{"formula": "gas-phase dissociative ionization e⁻ + BBr3(thf) → BBr3 + THF⁺ + 2 e⁻", "case": "thf: tetrahydrofuran", "xc": "PBE0-D3(BJ)//ωB97X-D3(BJ)", "remark": "not checked against measurements", "thermodynamic energy threshold E_thr at 0 K [eV]": 9.85}
{"formula": "α-cristobalite SiO2(101) slab with single (Q3) silanols at a coverage of 4.9 nm⁻²", "case": "surface O atom (bonded to Si, and to Mg of the adsorbate; 0.3 Å below the adsorbate-free surface's top heavy atom) beside the adsorbed product of the step O-Mg(C5H5)* + H2O → O-Mg(OH)* + CpH (earlier: MgCp2 binds at O-H and loses Cp as CpH), coverage 0.61 per nm²", "xc": "r2SCAN+rVV10", "remark": "the product may have lower forms", "internuclear distance of the oxygen-silicon bond [Å]": 1.57, "length of the O-Mg bond to the adsorbed species [Å]": 1.85}
{"formula": "AlN (aluminum nitride)", "case": "silicon at the nitrogen position, charge 0, spin 1/2, about C1 symmetry, nucleus: Al with 4 N at 1.87 to 1.90 Å, 4.84 Å from the atom with the most spin, mean of 2 alike", "xc": "DD-PBE0 on HSE06 geometries", "remark": "the sign means little, as η is near 1", "²⁷Al nuclear quadrupole coupling constant (NQCC) [MHz]": 2.16}
{"formula": "two-atom system of uncharged B and Zn in free space", "case": "lowest electronic state found, head-on collision, by centre-of-mass energy", "xc": "scalar-relativistic LDA", "remark": "not checked against measurements", "minimum approach distance at an energy of 1000 eV [Å]": 0.3267, "minimum approach distance at an energy of 3000 eV [Å]": 0.2005}
{"formula": "product complex for the gas-phase ligand-exchange reaction MoCl4 + Zn(C2H5)2 → Mo(C2H5)Cl3 + Zn(C2H5)Cl", "case": "triplet", "xc": "r2SCAN-D4//ωB97X-D3(BJ)", "remark": "not checked against measurements", "ΔH_298 with respect to the isolated reactants [kJ/mol]": -129.7}
{"formula": "gas-phase ion-pair process e⁻ + Ge(NH2)2 → Ge(NH2)⁺ + NH2⁻ + e⁻", "xc": "B2GP-PLYP-D3(BJ)//ωB97X-D3(BJ)", "remark": "not checked against measurements", "thermodynamic energy threshold E_thr at 0 K [eV]": 9.75}
{"formula": "W(110) with adsorbed BHCl2", "xc": "optB88-vdW//rev-vdW-DF2", "remark": "the same calculation in rev-vdW-DF2 missed its lab check on binding energies", "adsorption Gibbs free energy ΔG_ads(T, p) at T = 200 °C and p = 10 Pa, harmonic approximation [eV]": -1.03, "adsorption Gibbs free energy ΔG_ads(T, p) at T = 300 °C and p = 10 Pa, harmonic approximation [eV]": -0.77, "adsorption Gibbs free energy ΔG_ads(T, p) at T = 400 °C and p = 10 Pa, harmonic approximation [eV]": -0.50}
{"formula": "galena (PbS)", "sg": "Fm-3m", "case": "interstitial Ta", "xc": "HSE06 + a hydrogenic model with r2SCAN's band mass", "remark": "a lower state may be missing; spin-orbit coupling matters here, and is left out; less sure for a partly filled d or f shell; an unsure finite-size correction; this method missed its lab check", "(5+/4+) defect level above the top of the valence band [eV]": 0.78, "(5+/4+) defect level below the bottom of the conduction band [eV]": 0.03}
{"formula": "isolated bismuth atom on a free-standing hexagonal BN monolayer with a quadruple vacancy, formed by removing one N atom and the three atoms bonded to it", "case": "where it lands, in a periodic sheet of 68 atoms", "xc": "r2SCAN+rVV10", "HOMO energy referenced to vacuum at the atom-bearing face [eV]": -5.70, "LUMO energy referenced to vacuum at the atom-bearing face [eV]": -4.90}
{"formula": "Pt (platinum)", "sg": "Fm-3m", "case": "A-step kink (close-packed edge, square microfacet) on (111) terraces, unreconstructed, from the vicinal (15 13 23) surface with kinks 12.5 Å apart and terraces 9.1 Å wide", "xc": "r2SCAN+rVV10 on rescaled PBEsol geometries", "remark": "this method missed its lab check; not converged with the slab's thickness or the k-mesh", "kink energy [meV]": 181, "estimated mean separation of thermally excited kinks (25 °C, independent-kink approximation) [nm]": 160, "estimated mean separation of thermally excited kinks (200 °C, independent-kink approximation) [nm]": 12, "estimated mean separation of thermally excited kinks (400 °C, independent-kink approximation) [nm]": 3.4}
{"formula": "Si-N bond breaking by acid hydrolysis (H3O⁺, aqueous) in the Si(OH)3-NHCH3 cluster model of SiCN", "case": "3 further explicit waters, etchant at 1 mol/L, associative path", "xc": "ωB97M-V/SMD//B3LYP-D4", "remark": "this method missed its lab check; ωB97M-V's Si-N barriers are far below those from measured etch rates", "Δ‡G at 25 °C (greatest increase from the reactants or any preceding local minimum) [kJ/mol]": 34.8, "log10(k_Eyring/s⁻¹) per bond at 25 °C with 1 mol/L etchant": 6.7}
{"formula": "the gas-phase reaction MoCpMe(CO)3 → MoCpMe(CO)2 + CO", "xc": "a collision-limit estimate on r2SCAN-D4//PBE0-D3(BJ)", "remark": "not checked against measurements", "log10 of an upper bound on the high-pressure rate constant in s⁻¹ at 200 °C": -1.3, "log10 of an upper bound on the high-pressure rate constant in s⁻¹ at 300 °C": 2.1, "log10 of an upper bound on the high-pressure rate constant in s⁻¹ at 400 °C": 4.5}
{"formula": "1L-MoS2", "case": "one impact of a neutral 25 eV He atom, incident along the normal, on a line that passes 1.44 Å from S at the top and 1.89 Å from S at the top, slab at 0 K, depths below the host's highest atom, negative above it", "xc": "r2SCAN molecular dynamics", "remark": "one trajectory, not a mean", "projectile depth d(t = 0.4 fs) [Å]": -2.57, "projectile depth d(t = 2.3 fs) [Å]": -1.92, "projectile depth d(t = 4.1 fs) [Å]": -1.27, "projectile depth d(t = 6.1 fs) [Å]": -0.62, "projectile depth d(t = 7.3 fs) [Å]": -0.24, "projectile depth d(t = 8.2 fs) [Å]": 0.02}
{"formula": "wurtzite GaN with 4.17% Sc on the cation sublattice", "case": "stress-free, one quasi-random Ga46Sc2N48 cell", "xc": "HSE06 hybrid DFT", "remark": "not checked against measurements", "v_L along c at constant D [km s⁻¹]": 8.03}
{"formula": "slab model of the orthorhombic Pca21 Hf0.5Zr0.5O2 (001) surface (free-standing, 6 cation layers)", "case": "polar axis c, Hf and Zr in alternate planes, 1×2 cell, with 2 × (OH⁻ added on the positive face and H⁺ added on the negative face), doped with 2 Gd for Hf and 1 O vacancy per 53 Å² cell, dopants in the middle layers", "xc": "r2SCAN+rVV10", "remark": "not checked against measurements; the doped film is only metastable; sensitive to the arrangement of H; the k-mesh can miss a band edge; 4f levels left out", "ionization potential of the positively poled surface [eV]": 6.84, "ionisation potential at the negatively polarised face [eV]": 5.67, "χ (P⁺ surface) [eV]": 2.83, "electron affinity (negative polarization face) [eV]": 1.67, "calculated band gap (counting any surface states) [eV]": 4.00}
{"formula": "PtSi (platinum silicide)", "sg": "Pnma", "case": "(111)-oriented surface, outer planes as cut: Pt/Si/Pt/Si2 at depths of 0.0/0.8/1.1/1.2 Å, axes: 5.7 × 3.6 × 6.0 Å", "lab value": "PtSi (Pnma): work function = 4.97 eV", "xc": "r2SCAN+rVV10//rev-vdW-DF2", "remark": "not checked against measurements", "workfunction [eV]": 5.18}